Calculated properties

Hf4S3SeTe4, 2D sheet, biaxial in-plane strain ε = +2%; PBEsol (remark: doubtful); near-Fermi-level density of states (DOS, window half-width ≈ 0.2 eV) 0.139 states/eV per atom
monoclinic N3Nb2Ta4 (Cm), biaxial ε∥ = +2%, (001) plane; PBEsol; near-Fermi-level density of states (DOS, window half-width ≈ 0.2 eV) 0.382 states/eV per atom; elastic strain energy 14.55 meV/atom; mean in-plane stress σ∥ (positive = tensile) 9.130 GPa